Calculated properties

At the RPBE//rev-vdW-DF2 level, the reaction NH3* + F* → NH2* + HF* on Mo(110) precovered with 10.7 F per nm² (1.12 nm² cell) (remark: an adsorbed state may be short-lived; the layer has a lower arrangement that the search missed; the layer rearranges into a higher form than its reference, and a lower one may exist) shows a reverse activation barrier from the separately adsorbed products of 0.42 eV.

According to r2SCAN+rVV10//rev-vdW-DF2, Si₂H₆* → SiH₃SiH₂* + H* on Rh(111) precovered with 4.0 Cl/nm² (1.01 nm² cell) (remark: the same calculation in rev-vdW-DF2 missed its lab check on clean surfaces' barriers; a bond is so stretched that an adsorbate may be little more than its pieces; an adsorbed state may be short-lived; the saddle is mainly another motion than the bond's breaking; the slab's lower magnetic state isn't used; the top lies below the separated reactants or products) has a reverse activation barrier from the separately adsorbed products of 3.75 eV.